Simulation summary

Q: What does r2SCAN+rVV10 give for one CH4 molecule in low-density amorphous SiO₂ (transition state at a single cell's bottleneck: centre to nearest atom of the empty glass 2.62 Å, ring composition 9 Si and 9 O, shortest guest–glass separation H···O 2.24 Å) (remark: the glass is a bond-switching model)?
A: The 7th highest guest harmonic frequency in the frozen-host approximation is 1330 cm⁻¹, the 8th highest guest harmonic frequency in the frozen-host approximation is 1310 cm⁻¹, the 9th highest guest harmonic frequency in the frozen-host approximation is 1310 cm⁻¹, the 10th highest guest harmonic frequency in the frozen-host approximation is 340 cm⁻¹, the 11th highest guest harmonic frequency in the frozen-host approximation is 240 cm⁻¹ and the 12th highest guest harmonic frequency in the frozen-host approximation is 170 cm⁻¹.

Q: What does r²SCAN give for interstitial O₂ in a-InGaZnO with In:Ga:Zn = 3:1:1 (vs. gas-phase O₂, Fermi level set to the CB edge, site by a void, relaxed structure for q = 0: triplet O₂, zero metal coordination on each O) (remark: a learned potential made the glass; not checked against measurements, and a related check on crystals missed; without dispersion; one site in one model; includes a lasting rearrangement of the glass)?
A: The charged-state formation energy (q = 0) is 0.34 eV.

Q: What does B2GP-PLYP-D3(BJ)//ωB97X-D3(BJ) give for the gas-phase dissociative electron attachment e⁻ + iPrCpH → iPrCp + H⁻ (parent molecule: 1-isopropylcyclopentadiene) (remark: not checked against measurements)?
A: The thermochemical threshold at 0 K is 2.85 eV.

Task: estimate the dielectric-dependent range-separated hybrid r2SCAN result for B-site In substitutional in a freestanding hexagonal BN sheet (remark: the conduction band edge is a weakly bound state; such values missed their lab check).
Answer: (-/0) thermodynamic transition level below the conduction band edge 3.49 eV

Q: What does r²SCAN give for a V_O filled by two H in amorphous In-Ga-Zn-O, In:Ga:Zn = 2:1:1 (averaged across sites) (remark: a learned potential made the glass; not checked against measurements)?
A: The Ea,min of a single metal-to-metal H hop, q = 0 is 0.54 eV and the lowest energy barrier for converting two metal-bonded hydrogen atoms into one metal-bonded hydrogen and a hydroxyl group in a single hop (charge state 0) is 0.93 eV.

Q: What does rev-vdW-DF2 give for CF₃(ads) on CO-precovered Rh(111) with a CO areal density of 4.0 × 10^14 cm⁻² (supercell area of 1.01 nm²)?
A: The net adsorbate charge (Bader partitioning of the electron density) is -0.29 e, the work-function difference between the surface with and without the adsorbate is 0.18 eV and the harmonic ν_max of the adsorbate is 978 cm⁻¹.

Q: What does CCSD(T)//ωB97X-D3(BJ) give for gaseous AgCl(PH3) (name: chloro(phosphine)silver) (remark: not checked against measurements)?
A: The vertical ionization potential is 9.45 eV, the IE_ad is 9.37 eV, the electron affinity (vertical) is 0.27 eV, the AEA is 0.32 eV and the VDE of the anion is 1.01 eV.

Q: What does PBEsol on HSE06 geometries give for interstitial B in diamond cubic Si [Fd-3m] (charge 0, spin 1/2, about Cs symmetry, nucleus: B with 4 Si at 1.98 to 2.14 Å, part of the defect and with the most spin) (remark: this charge is never the stable one)?
A: The isotropic ¹¹B hyperfine coupling constant is 24.5 MHz, the b(¹¹B) (A∥ = a + 2b) is 15.3 MHz, the boron-11 quadrupole coupling constant (QCC) is -1.22 MHz and the Voronoi spin population of the atom is 0.262 electrons.

Task: estimate the ωB97X-D3(BJ) result for gaseous TaCl5(NMe3)⁻ (doublet, anion of: pentachloro(trimethylamine)tantalum).
Answer: largest Cl–Ta–N bond angle 175 deg

Q: What does HISS give for an oxygen interstitial defect (Oᵢ) in 4H-SiC (net spin moment: 1 μB for charge +1, 0 μB for charge 0, metastable defect configuration for charge 0) (remark: such values missed their lab check)?
A: The effective mode energy in charge state +1, one-dimensional +1/0 configuration coordinate is 45 meV, the reorganisation energy λ for q = 0, starting at the q = +1 equilibrium geometry is 1.46 eV, the Huang–Rhys factor for lattice relaxation after the charge-state change +1 → 0, evaluated in charge state 0 is 21 and the effective mode energy in charge state 0, one-dimensional +1/0 configuration coordinate is 67 meV.

Task: estimate the LAK on r2SCAN geometries result for an O atom (of a hydroxyl; neighbours Zn at 1.92 Å (which has 4 O), Zn at 2.03 Å (4 O), Zn at 2.14 Å (4 O); H at 0.993 Å; 0.99 Å from the defect) at interstitial H (charge -1; as a hydroxyl; nearest metals Zn at 2.4 Å, Zn at 2.4 Å, Zn at 2.6 Å, Zn at 2.6 Å and Zn at 2.7 Å) in a-GaZnO (Ga:Zn = 1:5) (remark: such values missed their lab check; a learned potential made the glass; metals trap two of the electrons, and in HSE06 such forms are almost never as stable as charge +1; includes a lasting rearrangement of the glass).
Answer: oxygen-17 quadrupolar coupling C_Q -5.20 MHz and EFG asymmetry parameter η 0.68

Q: What does r²SCAN give for aluminum diffusion by exchange with a vacancy in Zr [P6₃/mmc] (substituting for Zr, as a complex with a vacant Zr site) (remark: not checked against measurements)?
A: The barrier to migration parallel to the (001) plane is 1.13 eV, the upper bound on the 3D migration barrier is 1.26 eV, the energy of the highest solute–vacancy exchange transition state above the lowest-energy solute–vacancy pair is 1.13 eV and the impurity–vacancy binding energy (positive if attractive) is -0.02 eV.

Q: What does HSE give for free-standing 2H-WSe₂ monolayer with Zr at the W site (remark: such sites, shapes and spins missed their lab check)?
A: The distance from Zr to the nearest Se atom, charge state q = +1 is 2.64 angstrom, the net Bader charge of Zr in the +1 charge state is 1.82 e, the distance from Zr to the nearest Se atom, charge state q = 0 is 2.62 angstrom, the net Bader charge of Zr in the 0 charge state is 1.80 e, the net magnetic moment from spin at q = -1 is 1 Bohr magnetons and the distance from Zr to the nearest Se atom, charge state q = -1 is 2.60 angstrom.

Task: estimate the HSE06 (relaxed in HSE06) result for interstitial H in amorphous InGaZnO₄ (cooling rate of 3 × 10¹² K/s) (EF = E_CBM, μ = ½E(H₂)) (remark: a learned potential made the glass; not checked against measurements).
Answer: spread (σ) between samples of the formation energy at the lowest-energy site, charge state +1 0.16 eV and standard deviation among samples of the energy of formation at the energetically most favourable site for charge -1, considering only hydridic H at charge -1 0.13 eV

Task: estimate the rev-vdW-DF2 result for atomic H adsorbed on Al-terminated θ-CuAl2(001).
Answer: net adsorbate charge (Bader partitioning of the electron density) -0.71 e, ΔΦ_ads at an area of 1.46 nm² per adsorbate 0.16 eV and harmonic ν_max of the adsorbate 1714 cm⁻¹

Task: estimate the r2SCAN-D4//ωB97X-D3(BJ) result for the gas-phase dissociative electron attachment e⁻ + SiMe2(OiPr) → SiMe2 + OiPr⁻ (remark: not checked against measurements).
Answer: thermochemical threshold at 0 K 2.26 eV

Task: estimate the transition-state theory on HSE06-D3(BJ)//r2SCAN+rVV10 result for the reaction SiH3Me → SiH2Me* + H* (SiH3Me = methylsilane) on H/Ge(100)-(2×1) at one H per dimer atom (1.28 nm² surface unit cell, gas-phase pressure of 10 Pa) (remark: r2SCAN+rVV10 missed its lab check on sticking probabilities; with estimated vibrations).
Answer: log10[k(250 °C)/s⁻¹] for the adsorbed precursor state reacting -5.5

Q: What does r2SCAN ΔSCF on r2SCAN+rVV10 geometries give for a surface O atom (bonded to H and Zn, and to In of the adsorbate; donating an H bond to O; 0.5 Å above the adsorbate-free surface's top heavy atom) beside the adsorbed product of the step O-H* + InMe3 → O-InMe2* + CH4 on (0001)-oriented wurtzite-phase ZnO, surface-hydroxylated to 5.6 bridging OH groups/nm² (surface coverage 0.92 nm⁻²) (remark: its lab check passed, but had no case like this; the slab has an unscreened polarization field; the slab's own field lowers the top's lines by roughly 0.2 eV against the substrate's; the product may have lower forms)?
A: The BE(O 1s) relative to E_vac of the surface prior to adsorption (single-line experimental calibration) is 534.09 eV, the O 1s binding energy shift relative to the substrate peak is 0.81 eV and the initial-state contribution to the substrate-referenced oxygen 1s binding-energy shift is -0.18 eV.

Q: What does a collision-limit estimate on ωB97M-V//PBE0-D3(BJ) give for the gas-phase reaction MoCl5(NiPr2) → MoCl5 + NiPr2 (remark: not checked against measurements; unsure, as CCSD(T) disagrees; spin-contaminated; at the collision or kT/h limit)?
A: The log10 of the upper limit to the high-pressure-limit rate constant (s⁻¹) at 400 °C is 13.1.

Task: estimate the RPBE//rev-vdW-DF2 result for CH₂C(O)CHC(CH₂)O* → CH₂C(O)CHCO* + CH₂* on Ni(111).
Answer: energy barrier for the surface reaction from the adsorbed initial state 0.96 eV

Task: estimate the r²SCAN result for Pt on Hf's site in HfZrO4 [Pc] (polar orthorhombic phase, Hf and Zr in alternate (001) planes, charge 0, atom: O with 1 Pt at 2.00 Å and 2 Zr at 2.04 to 2.21 Å, 2.0 Å from the defect).
Answer: O Bader charge q (ground state) -1.12 e and change in O Bader charge relative to the perfect crystal 0.20 e

Q: What does a collision-limit estimate on CCSD(T)//PBE0-D3(BJ) give for the gas-phase reaction Li(OMe) → Li + OMe (remark: not checked against measurements)?
A: The log10 of the upper limit to the high-pressure-limit rate constant (s⁻¹) at 200 °C is -25.2, the log10 of the upper limit to the high-pressure-limit rate constant (s⁻¹) at 300 °C is -17.9 and the log10 of the upper limit to the high-pressure-limit rate constant (s⁻¹) at 400 °C is -12.8.

Q: What does PBE0-D3(BJ) give for the gas-phase reaction BF3(NHMe2) → BF3 + HNMe2?
A: The B-N internuclear distance to the outgoing ligand in the undissociated reactant is 1.656 angstrom, the cumulative Wiberg-Mayer bond order of the leaving ligand to the remaining fragment is 0.61, the relaxed force constant of the cleaved bond, before cleavage is 172 N/m, the q_Bader(leaving ligand) in the reactant is 0.12 e and the electronic dissociation energy to unrelaxed fragments is 243 kJ/mol.

Q: What does HISS give for molybdenum substituting for indium (Mo_In) in bixbyite In₂O₃ (at the In site with 6 O neighbors (average distance 2.19 Å), spin moment 1 μB in the +2 charge state and 2 μB in the +1 charge state, with the +2 charge state in a metastable structure) (remark: the host also self-traps holes; from an extrapolated curve; such barriers missed their lab check, and real ones can be far lower)?
A: The classical hole-capture energy barrier from the crossing of the configuration-coordinate curves, initial charge +1 is 0.53 eV.

Task: estimate the harmonic transition-state theory on optB88-vdW//rev-vdW-DF2 result for the elementary step CH₂CH* + O* → C₂H₂* + OH* on Ir(111) (remark: the same calculation in rev-vdW-DF2 missed its lab check on barriers).
Answer: log10 of the forward reaction rate per site in s⁻¹ at unit coverages and 200 °C 1.1, log10 of the forward reaction rate per site in s⁻¹ at unit coverages and 300 °C 3.3, log10 of the forward reaction rate per site in s⁻¹ at unit coverages and 400 °C 4.8 and log10 of the reverse rate coefficient in s⁻¹ per surface site at 300 °C, for unit coverages of the reacting species 2.7

Q: What does PBEsol + Boltzmann transport with a constant mean free path give for cubic ZrN (r2SCAN-relaxed structure) (remark: not checked against measurements)?
A: The transverse Lorentz-force magnetoresistance Δρ/ρ (mean over three axes, B × MFP = 100 T nm) is 0.65 %, the transverse Lorentz-force magnetoresistance Δρ/ρ (mean over three axes, B × MFP = 1000 T nm) is 9.4 %, the orbital LMR at B × MFP = 100 T nm (mean of three axes) is 0.42 % and the orbital LMR at B × MFP = 1000 T nm (mean of three axes) is 3.9 %.

Task: estimate the GGA-PBEsol result for wurtzite AlN co-doped with Ca (4.17% of cation sites) and Zr (4.17% of cation sites) (zero external stress, random alloy modelled by one Al₄₄Ca₂Zr₂N₄₈ SQS) (remark: the same calculation in r2SCAN+rVV10 missed its lab check).
Answer: ordinary component of the high-frequency dielectric tensor, E ⊥ c 4.81 and out-of-plane optical dielectric constant (parallel to c) 5.06

Q: What does RPBE//rev-vdW-DF2 give for ethylcyclopentadienyl on the Ru(101̄1) surface (supercell area of 1.59 nm²) (remark: not checked against measurements; a forced packing, past saturation)?
A: The mean reaction energy per adsorbate for forming the adlayer from CH₄(g) and H₂(g), at 4.4 nm⁻² is 9.50 eV.

Task: estimate the scalar-relativistic r2SCAN result for an isolated Rh⁰–Ba⁰ atom pair (lowest electronic state found, head-on collision, vs. center-of-mass energy) (remark: not checked against measurements).
Answer: minimum interatomic separation R_min in a collision at 1 eV 1.780 angstrom, minimum interatomic separation R_min in a collision at 3 eV 1.726 angstrom, minimum interatomic separation R_min in a collision at 10 eV 1.607 angstrom, minimum interatomic separation R_min in a collision at 30 eV 1.434 angstrom, minimum interatomic separation R_min in a collision at 100 eV 1.200 angstrom and minimum interatomic separation R_min in a collision at 300 eV 0.974 angstrom

Task: estimate the PBEsol + transition-state theory with r2SCAN vibrations result for interstitial silicon (Siᵢ) in VSi₂ [P6₂22] (remark: the same calculation in r2SCAN missed its lab check on diffusion in compounds).
Answer: log10 of the defect diffusion coefficient along the c axis in cm²/s at 300 °C -8.3

Task: estimate the r2SCAN ΔSCF on r2SCAN+rVV10 geometries result for a Si atom (bonded to 3 C and Cl) of intact adsorbed SiMe3Cl on bare (110) face of RuAl (surface coverage 1.00 nm⁻²) (remark: not checked against measurements; at best metastable, as a reacted form is lower).
Answer: initial-state part of the Si 2p3/2 shift (relative to Si bonded to 3 C and Cl in gaseous SiMe3Cl, after adding the adsorbate-free surface's work function) 1.19 eV

Q: What does transition-state theory on ωB97M(2)//ωB97M-V with Lindemann falloff give for the gas-phase reaction CH3F → CHF + H2 (remark: the same calculation in ωB97M-V missed its lab check on main-group rates)?
A: The log10(k/s⁻¹) at 300 °C and 100 Pa N₂ is -24.3.